Calculations on WNb (space group #166) with PET-OMAD-S (machine-learned potential) yield an energy relative to the Cmme structure of 444.9 meV/atom.